r²SCAN run on La15Ni8O32 (Cm), interstitial Li finished: Li binding energy (one added atom) = 2.57 eV, insertion voltage V_ins (one Li atom added) = 2.57 V, relaxation volume of one Li interstitial = 5.3 Å3, Δμ_tot of the cell upon incorporation of a single Li atom = 1 μB
r²SCAN run on Ba3Zr2O7 (I4/mmm), interstitial Li (remark: may include the filling of a band) finished: Li binding energy (one added atom) = -1.58 eV, insertion voltage V_ins (one Li atom added) = -1.58 V
r²SCAN run on Zr₆O₂N (Pnnm), lithium interstitial (Liᵢ) (remark: with one O atom pushed out of its site, with the framework broken) finished: Li binding energy (one added atom) = -2.43 eV
r2SCAN+rVV10 run on ordered ZnTe₀.₈Se₀.₂ (P3m1), lithium interstitial (Liᵢ) (remark: may include the filling of a band) finished: Li binding energy (one added atom) = -0.26 eV, insertion voltage V_ins (one Li atom added) = -0.26 V
r²SCAN run on Ga₆Ba₅O₁₄ (Cmc2₁), lithium interstitial (Liᵢ) (remark: may include the filling of a band) finished: Li binding energy (one added atom) = -0.29 eV, insertion voltage V_ins (one Li atom added) = -0.29 V
r2SCAN+rVV10 run on Zn₂Ba₂P₃ (C2/m), lithium interstitial (Liᵢ) (remark: may include the filling of a band) finished: Li binding energy (one added atom) = 0.62 eV, insertion voltage V_ins (one Li atom added) = 0.62 V
r²SCAN run on orthorhombic magnesium silicon nitride (Pna2₁), lithium interstitial (Liᵢ) (remark: may include the filling of a band) finished: Li binding energy (one added atom) = -4.11 eV, insertion voltage V_ins (one Li atom added) = -4.11 V
r2SCAN+rVV10 run on ordered MgTe₀.₅Se₀.₅ (R3m), lithium interstitial (Liᵢ) (remark: may include the filling of a band) finished: Li binding energy (one added atom) = -0.47 eV, insertion voltage V_ins (one Li atom added) = -0.47 V
r²SCAN run on θ-tantalum(III) nitride, lithium interstitial (Liᵢ) finished: Li binding energy (one added atom) = -3.26 eV, insertion voltage V_ins (one Li atom added) = -3.26 V, relaxation volume of one Li interstitial = 5.8 Å3, Δμ_tot of the cell upon incorporation of a single Li atom = 0.00 μB
r²SCAN run on Rh₅W (Cmmm), lithium interstitial (Liᵢ) finished: Li binding energy (one added atom) = -2.84 eV, insertion voltage V_ins (one Li atom added) = -2.84 V, relaxation volume of one Li interstitial = 10.4 Å3, Δμ_tot of the cell upon incorporation of a single Li atom = 0.00 μB
r²SCAN run on ordered Hf₀.₅Zr₂.₅N₂ (C2/m), lithium interstitial (Liᵢ) finished: Li binding energy (one added atom) = -2.82 eV, insertion voltage V_ins (one Li atom added) = -2.82 V, relaxation volume of one Li interstitial = 10.2 Å3, Δμ_tot of the cell upon incorporation of a single Li atom = 0.00 μB
r²SCAN run on Nb2C (Pnma), interstitial Li finished: Li binding energy (one added atom) = -2.89 eV, insertion voltage V_ins (one Li atom added) = -2.89 V, relaxation volume of one Li interstitial = 8.8 Å3, Δμ_tot of the cell upon incorporation of a single Li atom = 0.00 μB
r²SCAN run on ordered Hf₀.₂Zr₀.₈N (I4/m), lithium interstitial (Liᵢ) finished: Li binding energy (one added atom) = -4.28 eV, insertion voltage V_ins (one Li atom added) = -4.28 V, relaxation volume of one Li interstitial = 7.7 Å3, Δμ_tot of the cell upon incorporation of a single Li atom = 0.00 μB
r²SCAN run on baddeleyite (zirconium(IV) oxide), lithium interstitial (Liᵢ) (remark: may include the filling of a band) finished: Li binding energy (one added atom) = -0.89 eV, insertion voltage V_ins (one Li atom added) = -0.89 V
r2SCAN+rVV10 run on Zn₄CdTe₄S (Imm2), lithium interstitial (Liᵢ) (remark: may include the filling of a band) finished: Li binding energy (one added atom) = -0.47 eV, insertion voltage V_ins (one Li atom added) = -0.47 V
r²SCAN run on Nb2RuB2 (P4/mnc), interstitial Li finished: Li binding energy (one added atom) = -4.88 eV, insertion voltage V_ins (one Li atom added) = -4.88 V, relaxation volume of one Li interstitial = 9.8 Å3, Δμ_tot of the cell upon incorporation of a single Li atom = 0.00 μB